First-principles data

vacancy-ordered double perovskite Cs2SnCl6 (Fm-3m), +1.2% biaxial strain in the (001) plane by PBEsol -> effective mass of electrons 0.57 mₑ
Na3ScF2Cl4 (I4/mmm) by PET-MAD-S 1.6 (machine-learned potential) -> atomic volume 29.6 Å³ per atom
LuGaO3 (P63/mmc) by PBE -> atomic volume 12.1 Å³ per atom
Pb3HfZrO7 (I4mm) by MACE-MPA-0 (machine-learned potential) (remark: without LO-TO splitting) -> highest Γ-point phonon frequency 686 cm^-1
Bi2Se2Te, two-dimensional (2D) nanosheet, +1.5% biaxial strain in its plane by PBEsol+D3(BJ) -> total energy per atom referenced to zero strain 2.904 meV per atom, mean normal membrane stress (tension positive) 1.159 N/m
Si5C3Ge2 (I-4m2), +3.6% uniaxial strain along [001] by r²SCAN -> theoretical bandgap 0.00 eV
MnFeCoGa (F-43m) by r²SCAN -> DOS within ~0.2 eV of E_F 1.016 states/eV per atom, average electron speed at the Fermi level 2.316 10⁵ m/s, near-E_F spin polarization -37.70 %, maximum local spin moment 2.691 Bohr magnetons
AuAsP2S7 (C2) by PBEsol -> directional harmonic mean hole mass ⟨1/m_h*⟩⁻¹ 0.823 mₑ